DFT results

Calculations on Sr2Pb2Bi2AsCl3 (Cm) with DFT (LDA) (remark: doubtful: the gap is so narrow that the bands may be inverted) yield a hole mass (harmonic mean over directions) of 0.236 m_e.
Calculations on Li2TaNbO6 (R3) with DFT-HSE06 yield a calculated widest gap near the Fermi level of 5.048 eV and a calculated gap between filled and empty levels of 5.048 eV.
Calculations on a neutral Sc-on-In antisite defect (Sc_In) in ScInN2 (R-3m) (28-atom cell, from the pure elements) with DFT (LDA) (remark: doubtful: it includes the strain energy of another functional's geometry) yield a formation energy of -4.52 eV.
Calculations on the MgSiO3 (001) surface (C2/m) (16.7 Å film) with DFT-PBE yield a mean distance to the nearest neighbour of 1.707 Å, a distance between the film's outermost nuclei of 15.52 Å and a shortest distance between two atoms of 1.596 Å.